Crystal  System  Method  Remark  Result
C_O accompanied by added F near the interface of an a-SiO2 layer on a-InGaZnO4 (model #2)  1.9 Å into the amorphous InGaZnO4 from interface 1  r2SCAN  one site in one model; a metastable level in HSE06; the glass itself may hold the carrier; includes a wider rearrangement of the stack; its depth differs with its charge; the same calculation in HSE06 missed its lab check  E_t − E_v (+2/+1), a-InGaZnO4 1.20 eV
O_i near the a-Al2O3/a-InGaZnO4 interface  5.0 Å into the amorphous Al2O3 from interface 2, bonded to 1 O at charge +2, bonded to 3 Al at charge -2  HSE06  one site in one model; the glass itself may hold the carrier; not converged with the cell's size; its depth differs with its charge; this method missed its lab check  E_t − E_v (+2/0), a-InGaZnO4 0.92 eV; E_c − E(+2/0), amorphous InGaZnO4 1.71 eV; E_t − E_v (+2/0), a-Al2O3 0.61 eV; E_c − E(+2/0), amorphous Al2O3 4.83 eV
Sn_Ga with added F near the a-HfO2/a-InGaZnO4 interface  1.1 Å into the amorphous InGaZnO4 from interface 1  r2SCAN  one site in one model; a metastable level in HSE06; the glass itself may hold the carrier; includes a wider rearrangement of the stack; the same calculation in HSE06 missed its lab check  E_t − E_v (+1/0), a-InGaZnO4 0.77 eV